When AgSnBi [P42/mmc] is calculated with HSE06, the calculated energy gap is 0.0 eV. We ran PBEsol+DMFT on CrV2S4 [P-1] and found that its calculated energy gap is 0.0 eV. We ran SCAN on NaCaCoH$_6$ [F-43m] and found that its calculated energy gap is 2.8 eV. When LaPdPtGe$_2$ [C2] is calculated with HSE06, the calculated energy gap is 0.0 eV. We ran HSE06 on Ni$_8$Zn [I4/mmm] (-2% uniaxial strain parallel to [110]) and found that its calculated energy gap is 0.0 eV. When Ta$_4$C$_3$ [R-3m] (cell parameters taken from Hf$_4$C$_3$) is calculated with HSE06, the calculated energy gap is 0.0 eV. We ran PBEsol+DMFT on Fe4CoSb4 [I4/m] and found that its calculated energy gap is 0.0 eV. We ran PBEsol+DMFT on Lu2Co2O3Se2 [I4/mmm] (remark: not the ground state) and found that its calculated energy gap is 2.7 eV.